## LaAuSb2 (P4/nmm, #129)
HSE06 with spin–orbit coupling results
undoped thermopower at room temperature with ∇T along a: -13 μV K⁻¹
undoped thermopower at 600 K with ∇T along a: -23 μV K⁻¹
undoped thermopower at 900 K with ∇T along a: -28 μV K⁻¹
thermopower S (undoped, c direction, 300 K): 16 μV K⁻¹

## YIrGe2 (Immm, #71)
r2SCAN with spin–orbit coupling results
remark: The undoped crystal's own electrons and holes change the coefficient by 10 μV/K or more up to 10²¹ per cm³ at 300 K, up to 10²¹ at 600 K and up to 10²¹ at 900 K, and the second set's often at heavier doping and lower temperature too. Those values, of which some even have their sign reversed, hang on the overlap, and on giving electrons and holes the same relaxation time. HSE06 gives these bands no gap
undoped thermopower at 900 K with ∇T along a: -1 μV K⁻¹

## AgBSe2 (P-1, #2)
r2SCAN with spin–orbit coupling results
remark: The undoped crystal's own electrons and holes change the coefficient by 10 μV/K or more up to 10¹⁸ per cm³ at 900 K, and the second set's often at heavier doping and lower temperature too. Those values hang on the gap, and on giving electrons and holes the same relaxation time. r2SCAN usually makes a gap too narrow. HSE06 gives these bands a gap of 1.67 eV
thermoelectric power of the undoped crystal along its second-best conducting axis at 600 K: 93 μV K⁻¹

## Re2SbO6 (C2/c, #15)
HSE06 with spin–orbit coupling results
Seebeck coefficient α at room temperature without doping: -5 μV K⁻¹
Seebeck coefficient α at 600 K without doping: -6 μV K⁻¹
Seebeck coefficient α at 900 K without doping: -4 μV K⁻¹

## half-Heusler TiPtGe
HSE06 with spin–orbit coupling results
Seebeck coefficient α at 900 K without doping: 84 μV K⁻¹

## Sn2O(CN2) (Pccn)
r2SCAN with spin–orbit coupling results
thermopower S (undoped, c direction, 900 K): 55 μV K⁻¹

## Ba3Te2Se (P-3m1, #164)
HSE06 with spin–orbit coupling results
Seebeck coefficient α at 900 K without doping: -522 μV K⁻¹

## CuSnSbSe3 (P21/m, #11)
HSE06 with spin–orbit coupling results
thermopower S at room temperature (undoped, direction of third-highest electrical conductivity): -62 μV K⁻¹
thermopower S at 600 K (undoped, direction of third-highest electrical conductivity): 0 μV K⁻¹